Simulation summary

[one-shot HSE06 on r2SCAN+rVV10 orbitals and geometries] freestanding 6-cation-layer (100) slab cleaved from bulk C2/m β-Ga2O3, 12.2 × 3.0 × 5.8 Å cell setting, 2×1 lateral supercell, uptake of 2 H2O per 35 Å² of each surface (remark: not checked against measurements): energy relative to the bulk β (C2/m) phase and free H2O at 0 K = 10.3 meV per cation